According to r²SCAN, SrWON2 in P1, no. 1 has a bulk modulus B of 151 GPa.
At the r2SCAN+U level, CuFeO(PO4) in Pnma shows a bulk modulus B of 152 GPa.